{"formula": "Ni2NbZrSi4", "sg": "Pmmm", "xc": "LDA", "remark": "doubtful: it includes the strain energy of another functional's geometry", "enthalpy of formation [eV/atom]": -0.3}